* gaseous Mo(MeCp)(CO)(NO), name: carbonyl(methylcyclopentadienyl)(nitrosyl)molybdenum: ωB97M-V//ωB97X-D3(BJ) Mo 4d contribution to the orbital occupied by the extra electron at the optimized anion geometry 58 %, C 2p contribution to the orbital occupied by the extra electron at the optimized anion geometry 23 %, O 2p contribution to the orbital occupied by the extra electron at the optimized anion geometry 15 %, rms radius of the added electron's orbital at the anion equilibrium geometry 1.7 Å